With rev-vdW-DF2, we obtain for a neutral Te vacancy (next to 3 Nb) in NbWS2Te2 [P3m1] (24-atom cell, from the pure elements) (remark: doubtful: it includes the strain energy of another functional's geometry) an E_form of 1.15 eV. Calculations on the point defect V(Sn)[0] (site 5 of 5) in ordered Sn₂.₅Ge₀.₅C₂ [Cm] (30-atom supercell, referenced to the pure elements) with DFT (LDA) (remark: doubtful: it includes the strain energy of another functional's geometry) yield an E_form of 4.91 eV. With PET-MAD-S 1.6 (machine-learned potential), we obtain for a neutral As-on-Sb antisite (site 1 of 4) in InGa5As2Sb4 [P1] (24-atom cell, from the pure elements) an E_form of -0.29 eV. With DFT (PBE), we obtain for the point defect V(Zr)[0] in ordered Zr₀.₂₅Ti₀.₇₅N [Pm3̄m] (32-atom supercell, referenced to the pure elements) (remark: doubtful: it includes the strain energy of another functional's geometry) an E_form of 3.11 eV. Calculations on the point defect V(Sn)[0] in ordered Sn₀.₂₅Ge₀.₇₅ [P6₃mc] (32-atom supercell, Sn-rich conditions) with SevenNet-0 (machine-learned potential) yield an E_form of 1.15 eV. With DFT (PBE), we obtain for the point defect V(Ge)[0] (site 1 of 3) in ordered Si₀.₅Ge₀.₃₇₅Sn₀.₁₂₅ [Pm] (+0.75% biaxial strain in the (100) plane of the ordered structure, 32-atom supercell, referenced to the pure elements) an E_form of 1.58 eV. With DFT (PBEsol), we obtain for the point defect V(O)[0] in zircon-type lutetium phosphate [I4₁/amd] (36-atom supercell, referenced to the pure elements) an E_form of 4.98 eV. With DFT (PBE), we obtain for the point defect Na(Y)[0] (site 2 of 2) in sodium lithium yttrium oxide (NaLiY₂O₄) [P2₁] (32-atom supercell, referenced to the pure elements) (remark: doubtful: it includes the strain energy of another functional's geometry) an E_form of 8.74 eV. Calculations on the point defect Sb(Al)[0] (site 2 of 2) in GaAl₃Sb₂As₂ [Amm2] (32-atom supercell, referenced to the pure elements) with DFT (r2SCAN) (remark: doubtful: it includes the strain energy of another functional's geometry) yield an E_form of 2.46 eV. Calculations on the point defect V(C)[0] (3-fold site) in TaSiC₂ [P6₃mc] (32-atom supercell, referenced to the pure elements) with PET-OMAD-S (machine-learned potential) yield an E_form of 1.29 eV. With revPBE, we obtain for a neutral Ca interstitial in rock-salt CaTe [Fm-3m] (32-atom cell, Te-rich) (remark: doubtful: it includes the strain energy of another functional's geometry) an E_form of 6.73 eV. Calculations on the point defect V(Sn)[0] (site 3 of 4) in ordered SnS₁.₇₅Se₀.₂₅ [Pm] (24-atom supercell, referenced to the pure elements) with r2SCAN+D3(BJ) yield an E_form of 4.62 eV. Calculations on a neutral P vacancy in TiP [Fm-3m] (32-atom cell, P-rich) with DFT (r2SCAN) yield an E_form of 2.23 eV. With DFT (LDA), we obtain for the point defect V(N)[0] (site 1 of 2) in orthorhombic magnesium silicon nitride (32-atom supercell, referenced to the pure elements) (remark: doubtful: it includes the strain energy of another functional's geometry) an E_form of 6.37 eV. Calculations on a neutral Sn vacancy in rock-salt SnSe [Fm-3m] (32-atom cell, Se-rich) with vdW-DF-cx (remark: doubtful: it includes the strain energy of another functional's geometry) yield an E_form of -0.08 eV. Calculations on the point defect V(P)[0] (site 3 of 3) in In₆P₅As [C222] (24-atom supercell, referenced to the pure elements) with PET-OMat-S (machine-learned potential) yield an E_form of 2.13 eV. Calculations on a neutral Ru vacancy in TaRuN [P4/nmm] (24-atom cell, from the pure elements) with PET-OMat-S (machine-learned potential) yield an E_form of 1.23 eV. Calculations on the point defect V(N)[0] (next to 4 Hf, 1 Nb and 1 Ti) in hafnium titanium niobium nitride (HfTiNbN₃) [I4mm] (30-atom supercell, referenced to the pure elements) with DFT (PBEsol) (remark: doubtful) yield an E_form of 3.36 eV. With PET-OMAD-S (machine-learned potential), we obtain for the point defect V(Cu)[0] in pyrite-type copper disulfide (24-atom supercell, S-rich conditions) an E_form of 0.51 eV. With DFT (r2SCAN), we obtain for the point defect Si(C)[0] (site 5 of 6) in SnSi₅C₆ [P3m1] (48-atom supercell, referenced to the pure elements) (remark: doubtful: it includes the strain energy of another functional's geometry) an E_form of 4.17 eV. With DFT (PBEsol), we obtain for the point defect V(O)[0] in aluminum indium oxide (AlInO₃) [R3c] (40-atom supercell, referenced to the pure elements) an E_form of 4.84 eV. Calculations on the point defect Si(Al)[0] in lithium aluminum silicide (LiAlSi) [P4/nmm] (24-atom supercell, referenced to the pure elements) with DFT (r2SCAN) yield an E_form of 0.84 eV. Calculations on the point defect Hg(Te)[0] (next to 3 Cd and 1 Hg) in ordered Cd₀.₅Hg₀.₅Te [R3m] (28-atom supercell, referenced to the pure elements) with MACE-MPA-0 (machine-learned potential) yield an E_form of 1.81 eV. Calculations on a neutral As interstitial in InAlAsBi [Pm] (32-atom cell, from the pure elements) with DFT (LDA) (remark: doubtful: it includes the strain energy of another functional's geometry) yield an E_form of 1.18 eV. Calculations on a neutral Ag vacancy (site 1 of 2) in LiAg [P3m1] (36-atom cell, Ag-rich) with PET-OMat-S (machine-learned potential) yield an E_form of 0.83 eV. Calculations on the point defect V(S)[0] (next to 3 Mo) in TaMoS₂Se₂ [P3m1] (24-atom supercell, referenced to the pure elements) with DFT (LDA) (remark: doubtful: it includes the strain energy of another functional's geometry) yield an E_form of 3.93 eV. With WC, we obtain for the point defect Oᵢ[0] in zirconia (ZrO₂) [P4₂/nmc] (24-atom supercell, O-rich conditions) (remark: doubtful: it includes the strain energy of another functional's geometry) an E_form of 1.68 eV. Calculations on the point defect Fᵢ[0] in ordered In₀.₇₅Ga₀.₂₅Se [P3m1] (32-atom supercell, referenced to the pure elements) with PBE+D3(BJ) yield an E_form of -2.54 eV. With DFT (PBE), we obtain for the point defect V(Sr)[0] (site 2 of 2) in strontium zirconium titanium oxide (Sr₃ZrTi₂O₉) [P3̄m1] (30-atom supercell, referenced to the pure elements) (remark: doubtful: it includes the strain energy of another functional's geometry) an E_form of 8.16 eV. With r2SCAN+rVV10, we obtain for the point defect V(Sb)[0] (site 2 of 2) in GST124 (GeSb₂Te₄) [R3m] (28-atom supercell, referenced to the pure elements) (remark: doubtful: it includes the strain energy of another functional's geometry) an E_form of 0.84 eV. With DFT (LDA), we obtain for the point defect V(Li)[0] (site 1 of 2) in 9R lithium [R3̄m] (48-atom supercell, referenced to the pure elements) (remark: doubtful: it includes the strain energy of another functional's geometry) an E_form of 0.70 eV. Calculations on the point defect Hᵢ[0] in HfZrCN [R3m] (28-atom supercell, referenced to the pure elements) with DFT (PBE) (remark: doubtful: it includes the strain energy of another functional's geometry) yield an E_form of 1.43 eV.